[an optimally tuned hybrid (PBE-based)] cubic La2Pt2O7 (space group Fd-3m): tuned share of exact exchange at short range = 19.7 %, spread of the Wannier function that it's tuned on = 1.14 Å²
[an optimally tuned hybrid (PBE-based)] ScGaO3 (space group P63cm): tuned share of exact exchange at short range = 26.8 %, spread of the Wannier function that it's tuned on = 1.09 Å²
[an optimally tuned hybrid (PBE-based)] Zn2Al2O5 (space group R3m): tuned share of exact exchange at short range = 34.5 %, spread of the Wannier function that it's tuned on = 0.81 Å²
[an optimally tuned hybrid (PBE-based)] AgCuGa2Se4 (space group I-4): tuned share of exact exchange at short range = 30.4 %, spread of the Wannier function that it's tuned on = 2.51 Å²
[an optimally tuned hybrid (PBE-based)] BaSrLaBiO6 (space group P-1): tuned share of exact exchange at short range = 21.4 %, spread of the Wannier function that it's tuned on = 1.32 Å²
[an optimally tuned hybrid (PBE-based)] monoclinic Cu2In2SeS3 (space group C2): tuned share of exact exchange at short range = 26.1 %, spread of the Wannier function that it's tuned on = 3.81 Å²
[an optimally tuned hybrid (PBE-based)] pyrochlore Y2Ti2O7 (space group Fd-3m): tuned share of exact exchange at short range = 23.2 %, spread of the Wannier function that it's tuned on = 1.18 Å²
[an optimally tuned hybrid (PBE-based)] tetragonal HgBeS2 (space group I-42d): tuned share of exact exchange at short range = 26.5 %, spread of the Wannier function that it's tuned on = 2.40 Å²
[an optimally tuned hybrid (PBE-based)] rock-salt ZnO (space group Fm-3m): tuned share of exact exchange at short range = 23.7 %, spread of the Wannier function that it's tuned on = 1.01 Å²
[an optimally tuned hybrid (PBE-based)] GeNb2O6 (space group C2/c): tuned share of exact exchange at short range = 25.0 %, spread of the Wannier function that it's tuned on = 3.07 Å²
[an optimally tuned hybrid (PBE-based)] monoclinic Ba3OSe2 (space group C2/c): tuned share of exact exchange at short range = 39.9 %, spread of the Wannier function that it's tuned on = 2.85 Å²
[an optimally tuned hybrid (PBE-based)] SrMg2N2 (space group P-3m1): tuned share of exact exchange at short range = 20.9 %, spread of the Wannier function that it's tuned on = 1.77 Å²
[an optimally tuned hybrid (PBE-based)] monoclinic SrSiN2 (space group P2_1/c): tuned share of exact exchange at short range = 24.5 %, spread of the Wannier function that it's tuned on = 1.84 Å²
[an optimally tuned hybrid (PBE-based)] tetragonal Cu2BeSnSe4 (space group I-4): tuned share of exact exchange at short range = 24.8 %, spread of the Wannier function that it's tuned on = 4.34 Å²
[an optimally tuned hybrid (PBE-based)] Cu2MgSnS4 (space group I-4): tuned share of exact exchange at short range = 23.9 %, spread of the Wannier function that it's tuned on = 3.98 Å²
[an optimally tuned hybrid (PBE-based)] tetragonal Cu2MgGeSe4 (space group I-42m): tuned share of exact exchange at short range = 26.8 %, spread of the Wannier function that it's tuned on = 0.74 Å²
[an optimally tuned hybrid (PBE-based)] rhombohedral SrZr(BO3)2 (space group R-3): tuned share of exact exchange at short range = 32.0 %, spread of the Wannier function that it's tuned on = 0.98 Å²
[an optimally tuned hybrid (PBE-based)] orthorhombic YSeCl (space group Pmmn): tuned share of exact exchange at short range = 35.0 %, spread of the Wannier function that it's tuned on = 2.54 Å²
[an optimally tuned hybrid (PBE-based)] tetragonal Bi3O2Se3 (space group I4/mmm): tuned share of exact exchange at short range = 28.5 %, spread of the Wannier function that it's tuned on = 3.41 Å²
[an optimally tuned hybrid (PBE-based)] rhombohedral Sc4Ti3SnO14 (space group R-3m): tuned share of exact exchange at short range = 22.3 %, spread of the Wannier function that it's tuned on = 1.23 Å²
[an optimally tuned hybrid (PBE-based)] rocksaline MgMoN2: tuned share of exact exchange at short range = 7.7 %, spread of the Wannier function that it's tuned on = 3.36 Å²
[an optimally tuned hybrid (PBE-based)] tetragonal Ag2AlBS4 (space group I-4): tuned share of exact exchange at short range = 29.3 %, spread of the Wannier function that it's tuned on = 2.17 Å²
[an optimally tuned hybrid (PBE-based)] Sr2SiS4 (space group P21/m): tuned share of exact exchange at short range = 35.2 %, spread of the Wannier function that it's tuned on = 2.04 Å²
[an optimally tuned hybrid (PBE-based)] α-quartz-type GaAsO4 (space group P3_121): tuned share of exact exchange at short range = 30.3 %, spread of the Wannier function that it's tuned on = 1.74 Å²
[an optimally tuned hybrid (PBE-based)] tetragonal LiCuIn2Se4 (space group I-4): tuned share of exact exchange at short range = 32.7 %, spread of the Wannier function that it's tuned on = 2.38 Å²
[an optimally tuned hybrid (PBE-based)] triclinic BiCuW2O8 (space group P-1): tuned share of exact exchange at short range = 34.6 %, spread of the Wannier function that it's tuned on = 0.65 Å²
[an optimally tuned hybrid (PBE-based)] As4Se4 (space group P21/c): tuned share of exact exchange at short range = 29.2 %, spread of the Wannier function that it's tuned on = 2.48 Å²
[an optimally tuned hybrid (PBE-based)] monoclinic Cs3ReN3 (space group P2_1/c): tuned share of exact exchange at short range = 19.7 %, spread of the Wannier function that it's tuned on = 6.04 Å²
[an optimally tuned hybrid (PBE-based)] wurtzite-stannite Cu2CdGeS4: tuned share of exact exchange at short range = 25.2 %, spread of the Wannier function that it's tuned on = 4.10 Å²
[an optimally tuned hybrid (PBE-based)] tetragonal ZrSiO4 (space group I4_1/amd): tuned share of exact exchange at short range = 30.7 %, spread of the Wannier function that it's tuned on = 0.99 Å²
[an optimally tuned hybrid (PBE-based)] tetragonal ordered Mg0.5Hg0.5Se (space group I-42d): tuned share of exact exchange at short range = 35.1 %, spread of the Wannier function that it's tuned on = 2.51 Å²
[an optimally tuned hybrid (PBE-based)] NASICON-type PbTi4(PO4)6: tuned share of exact exchange at short range = 30.2 %, spread of the Wannier function that it's tuned on = 1.67 Å²